DFT results

At the r²SCAN level, Cs2AgPbBr3Cl3 in Fmm2 (remark: doubtful: the cell and its end members may not have kept one structure) shows a ΔH_mix relative to Cs2AgPbCl6 (I4/m) and Cs2AgPbBr6 (I4/m) of 4.611 meV atom⁻¹.